First-principles data

Si substituting for Ga (site 1 of 2) in ZnGa4GeN6 (Cm) (1 in 12) was studied in PET-OMat-S (machine-learned potential), where its substitution energy E_sub equals -0.6 eV.
Within PBEsol, antimony-site sulfur in SrMn2Sb2 (P-3m1, no. 164) (on 1 of 12 sublattice sites) is found to have a calculated E_LUMO − E_HOMO of 0.000 eV.
Within MACE-MPA-0 (machine-learned potential), VMoPt12Pd2 (I4/mmm, no. 139) is found to have a bulk modulus B of 243 GPa.
Within PBEsol+DMFT, Ta substituting for Sc in zircon-type ScVO4 (I41/amd) (1 in 6) is found to have a largest local d moment surviving at long times in the paramagnet of 0.942 μB and a largest instantaneous d-electron local moment of 1.614 μB.